DFT results

When AISe (R-3m, No. 166) is calculated with MS0, the computed gap between filled and empty levels is 0.000 eV.

When a strontium-on-barium substitution in SrSi2-type barium silicide (1 in 16) is calculated with BEEF-vdW, the computed gap between filled and empty levels is 0.081 eV.